First-principles data

ZnCdSn2O6 in R3 | DFT-PBEsol | density 7.105 g/cm³ | mean distance to the nearest neighbour 2.063 Å | lattice constant a 5.415 Å | lattice constant c 14.11 Å | mean distance from Zn to its 3 nearest neighbours 2.051 Å | mean distance from Cd to its 3 nearest neighbours 2.172 Å
Cr₂Ir₉Ni in P4/mmm, No. 123 | r2SCAN+rVV10 (remark: doubtful) | density of states within about 0.4 eV of the Fermi level 0.808 states/eV per atom | spin polarisation near the Fermi level 18.38 % | largest spin moment on one atom 2.284 μB
Rh₇Ni₂ in P3̄1m, No. 162, (0001) surface, film thickness 12.8 Å | vdW-DF-C09 (remark: doubtful: it includes the strain energy of another functional's geometry) | surface energy 2.6 J/m²
ZrTiSe₄ in C2/m, No. 12 | rev-vdW-DF2 | density of states within about 0.2 eV of the Fermi level 0.194 states/eV per atom
Cd₃HgS₃Se in Cm, No. 8 | HSEsol | theoretical band gap 1.3 eV
Zn₂SeTe in P3m1, No. 156, v_{Zn} (q = 0) (site 4 of 8), 48-atom supercell | DFT (r2SCAN) (remark: doubtful: the moment doesn't fit the electron count, so bands are partly filled on this k-mesh) | net spin moment of the cell 0.964 μB | largest spin moment on one atom 0.126 μB
SrAl₂TiO₆ in C2/c, No. 15, (1 0 0) surface, film thickness 7.8 Å | DFT-PBEsol | surface energy 0.5 J/m²
PtPd₆Au₂ in C2/m, No. 12, (1 0 0) surface, film thickness 8.3 Å | EAM (force field) | surface energy 1.6 J/m²